Co3Al2Se6 (space group R3), ferromagnetic alignment by WC → density of states within about 0.4 eV of the Fermi energy 0.706 states/eV per atom, spin polarisation in the vicinity of the Fermi level -20.26 %, largest on-site spin moment 1.312 μB
CdHgV2O6 (space group P1) by HSE06 → computed bandgap 2.2 eV
Cu3SbS4 (space group P-43m), ordered, space group P-42m by SevenNet-l3i5 (machine-learned potential) (remark: doubtful: a label or description may not fit the structure that was computed) → E − E(P-43m ordering) 0.000 meV per atom
Sn5C4O (space group Immm), +3% biaxial strain parallel to (001) by r2SCAN-L → computed bandgap 0.0 eV